transition-state theory on rev-vdW-DF2//r²SCAN+rVV10 gives the etch step (*O)2SiF2 + HF(g) + NH3(g) → (*O)SiF3 + *OH + NH3(g) (HF breaking the Si-O back bond, with NH3 as the proton's relay) on α-quartz SiO₂(0001) with 9.7 × 10¹⁴ F atoms/cm² (1.44 nm² cell) (remark: r2SCAN+rVV10 missed its lab check on barriers; a barrierless path may exist; a higher saddle may lie on the way; the products lie above the transition state; the saddle covers only a later part of the step) a log10(k/s⁻¹) for barrier crossing from the start of the reaction path at 25 °C of 10.9, a log10(k/s⁻¹) for barrier crossing from the start of the reaction path at 250 °C of 11.7 and a log10(k/s⁻¹) for barrier crossing from the start of the reaction path at 600 °C of 12.2. transition-state theory on HSE06-D3(BJ)//r²SCAN+rVV10 with a ωB97M-V cluster correction gives the etch step (*N)Si(OH)3 + H2O(g) + H2O(g) → *NH + H2O(g) + Si(OH)4(g) (H2O breaking the last Si-N back bond, with a second H2O as the proton's relay; once the site has reacted with 2 H2O) on (0001) surface of β-Si₃N₄ terminated by NH₂ (6.0 nm⁻²) and NH (6.0 nm⁻²) (1.50 nm² cell) (remark: r2SCAN+rVV10 missed its lab check on barriers) a log10 of the rate constant in s⁻¹ for reaction from the adsorbed state at 25 °C of -19.0, a log10 of the rate constant in s⁻¹ for reaction from the adsorbed state at 250 °C of -5.4 and a log10 of the rate constant in s⁻¹ for reaction from the adsorbed state at 600 °C of 1.9.